compound & symmetry & system & method & remark & ²⁷Al Fermi contact coupling A$_{iso}$ [MHz] & axial part b of the aluminum-27 hyperfine interaction (A∥ = A$_{iso}$ + 2b) [MHz] \\
\hline
wurtzite AlN & P63mc & Ca on Al's site next to Y on Al's site, charge +1, spin 1, about Cs symmetry, nucleus: Al with 4 N at 1.85 to 1.95 Å, 1.95 Å from the atom with the most spin, mean of 2 alike & DD-PBE0 on HSE06 geometries & the isotropic part lacks core polarization & -10.5 & 0.46 \\
alpha-alumina & - & Ru at an interstitial site ($\mathrm{Ru_{i}}$), charge +3, spin 1/2, about C1 symmetry, nucleus: Al with 6 O at 1.85 to 1.99 Å, 3.37 Å from the atom with the most spin, the lower in isotropic coupling's size of 2 such & PBEsol on HSE06 geometries & the isotropic part lacks core polarization & 8.75 & 1.34 \\